Compound; Symmetry; Case; Method; Result
YScGe2O7; C2; -; DFT (PBEsol); formation energy per atom -2.68 eV/atom
tetragonal Mn-Pd compound Mn4Pd5; I4/mmm, No. 139; lattice parameters set to Mn4Co5 values; DFT (PBEsol); "average distance from each atom to its closest neighbor 2.257 Å; mean distance d_avg of the 8 nearest atoms from the Pd site 2.501 Å"
AlGa3O6; R3; +1% biaxial strain in the (0001) plane; r2SCAN meta-GGA; volume 9.5 Å3/atom
monoclinic Fe-Mn compound Fe3Mn; P2/m, No. 10; -; DFT (PBEsol); "DOS within ~0.2 eV of E_F 1.050 states/eV per atom; average band velocity magnitude at E_F 2.656 10⁵ m/s; spin polarisation near the Fermi level 42.89 %; maximum local spin moment 2.144 μB"